We ran rev-vdW-DF2 on a 5-atom Ta cluster on monolayer WS2 (lowest form found, unreacted with the surface) (remark: the same calculation in r2SCAN+rVV10 missed its lab check; rests on an intact structure that is metastable against reacting with the surface) and found that its binding energy of one atom to the rest of the adsorbed cluster, relative to an isolated adatom (positive if bound) is 4.10 eV.